Computed values

At the DFT (r2SCAN) level, an O atom (bonded to 3 In; 2.48 Å from the defect) at an O vacancy holding two H (charge +2; as one H on metal and a hydroxyl; the missing O was bonded to 2 In and 2 Zn; nearest metals In at 2.0 Å, Zn at 2.1 Å, In at 2.7 Å, Zn at 3.3 Å and Zn at 3.4 Å) in a-InZnO (In:Zn = 2:1) (remark: such values missed their lab check; a learned potential made the glass) shows a C_Q(¹⁷O) of 4.52 MHz and an EFG asymmetry parameter η of 0.24.